Simulation summary

Task: estimate the DFT (PBEsol) result for rhombohedral BiAlO3 (-2.25% biaxial strain in the (0001) plane, other dimensions held).
Answer: hole eff. mass (directional harmonic avg.) 1.461 m_0, energy difference ΔE with respect to the unstrained lattice 16.66 meV per atom and ⟨σ∥⟩ (tension positive) -10.82 GPa

Task: estimate the DFT (PBEsol) result for monoclinic In4S5Se (space group C2, #5).
Answer: hole eff. mass (directional harmonic avg.) 0.654 m_0

Task: estimate the r2SCAN+rVV10 result for tetragonal ZnSnO2 (space group P4mm, #99) (remark: doubtful).
Answer: hole eff. mass (directional harmonic avg.) 1.092 m_0

Q: What does DFT (PBE) give for orthorhombic BiInS2Te (space group Imm2, #44) (at 1 GPa) (remark: doubtful)?
A: The hole eff. mass (directional harmonic avg.) is 2.360 m_0.